Calculations on La3NbO7 (Pnma) (at 300 K) with r2SCAN yield a lattice thermal conductivity κ_L in the a direction of 2.3 W/mK, a LTC along the b-axis of 1.7 W/mK and a κ_ph ∥ c of 1.4 W/mK.
Calculations on BiRhHf (F-43m) (at 600 K) with r2SCAN yield a phonon thermal conductivity of 5.7 W/mK, a κ_L (isotopically pure) of 5.8 W/mK, a κ_lat (grain size 100 nm) of 4.0 W/mK, a thermal diffusivity of the lattice of 3.0 mm²/s, a constant-volume volumetric heat capacity ρc_v of 1.90 MJ/(m³ K) and a heat-capacity-weighted relative anharmonic linewidth (% of phonon frequency) of 1.5.
Calculations on MnIn2SnO6 (R3) (at 300 K) with r2SCAN+U yield a lattice thermal conductivity κ_L in the a direction of 9.6 W/mK, a LTC along the b-axis of 9.6 W/mK and a κ_ph ∥ c of 9.5 W/mK.
Calculations on Sn2Cd2SbP3 (C2) (at 600 K) with r2SCAN+rVV10 yield a lattice thermal conductivity κ_L in the a direction of 3.6 W/mK, a LTC along the b-axis of 3.3 W/mK and a κ_ph ∥ c of 3.9 W/mK.